With rev-vdW-DF2, we obtain for GaBAs2 in P-6m2 (on the lattice of GaBP2) an average nearest-neighbor distance of 2.089 Å and a mean distance d_avg of the 3 nearest atoms from the As site of 2.089 Å.
Calculations on Sr2HfRuO6 in I4/m (+1% biaxial strain in the (001) plane) with MACE-MPA-0 (machine-learned potential) yield a mean atomic volume of 13.4 Å³/atom.